formula	system	functional	remark	E_B(Hf 4f7/2) (adsorbate-free surface E_vac = 0, calibrated to one experimental line) [eV]
hydroxylated m-HfO2(-111) slab with 2.3 singly coordinated and 2.3 bridge-bonded OH groups per nm² of surface	surface Hf atom (bonded to 6 O, and to O of the adsorbate; 1.6 Å below the adsorbate-free surface's top heavy atom) beside the adsorbed product of the step O-H* + O-Ga(OH)2* → (O)2Ga(OH)* + H2O (earlier: GaMe3 binds at O-H and loses Me as CH4, then H2O replaces the grafted group's Me with OH, releasing CH4 (twice)), coverage 0.76 per nm²	PBEsol ΔSCF on r²SCAN+rVV10 geometries	its lab check passed, but had no case like this; its calibration, in a metal, may not carry over; the product may have lower forms; less sure for a transition metal in a compound	21.23